SG4 gives BeZnCdS2Se (P21) an average electron effective mass of 0.19 mₑ. LDA predicts that InAl3P4 (#6) (remark: doubtful) has an average electron effective mass of 0.32 mₑ. HSE06 gives InGa2BAsP3 (Cm) (remark: doubtful) an average electron effective mass of 0.21 mₑ. r²SCAN+D3(BJ) gives Hf2Se4BrCl3 (#1) an average electron effective mass of 0.94 mₑ. mTASK predicts that ScTeH (#187) has an average electron effective mass of 0.41 mₑ. MGGAC gives KMg4P3 (P4/mmm) an average electron effective mass of 0.42 mₑ. r²SCAN+rVV10 predicts that Mg2HgSeTe2 (#8) has an average electron effective mass of 0.16 mₑ. PBEsol gives Cs3TeO3F3 (R3) an average electron effective mass of 0.66 mₑ. r²SCAN gives Mg2Ge3O8 (C2/m) an average electron effective mass of 0.34 mₑ. r²SCAN predicts that In2Ga2S2TeSe (Pm) (remark: doubtful: it relaxed to a cell whose proportions differ from the given one's by over 8%) has an average electron effective mass of 0.35 mₑ. MGGAC gives Ga2AlAs3 (C2221) (remark: doubtful) an average electron effective mass of 0.34 mₑ. PBEsol predicts that Mg2HfZrN4 (P2/m) (remark: doubtful) has an average electron effective mass of 0.34 mₑ.